Calculated properties

We ran rev-vdW-DF2 on MoO2Br(ads) → MoO2(ads) + Br(ads) on the Mo(111) surface and found that its d(Mo–Br) at the transition state for the bond being cleaved is 3.65 angstrom, its TS imaginary mode frequency with a frozen slab (absolute value) is 37 cm-1, its q_ads(TS), net Bader charge is -1.93 e and its ΔZPE‡ (forward) is -0.01 eV.
We ran rev-vdW-DF2 on the fragmentation of surface-bound Mo(HBr)(NH2)Br3 into surface-bound Mo(NH2)Br3 and HBr on the (001) face of beta-Mo2N terminated by molybdenum and nitrogen and found that its d(Mo–Br) at the transition state for the bond being cleaved is 3.64 angstrom, its TS imaginary mode frequency with a frozen slab (absolute value) is 206 cm-1, its q_ads(TS), net Bader charge is -1.09 e and its ΔZPE‡ (forward) is -0.05 eV.